Q: What does r2SCAN give for gadolinium ditelluride (P4/nmm, No. 129)?
A: The formation enthalpy is -1.37 eV atom⁻¹.